## ordered MgSn₀.₅Si₀.₅O₃ (space group R3)
rigid-ion Morse (force field) results
elastic stiffness c44: 51.63 GPa
VRH Poisson's ratio: 0.302
longitudinal sound velocity vl (polycrystalline): 7.478 km s⁻¹
transverse elastic wave velocity in the polycrystal: 3.981 km s⁻¹
elastic Debye temperature θD: 608.3 K

## ZrSiTe (zirconium silicon telluride) (space group P4/nmm)
DFT (LDA) results
remark: doubtful
elastic stiffness c44: 81.50 GPa
VRH Poisson's ratio: 0.217
longitudinal sound velocity vl (polycrystalline): 5.170 km s⁻¹
transverse elastic wave velocity in the polycrystal: 3.109 km s⁻¹
elastic Debye temperature θD: 377.0 K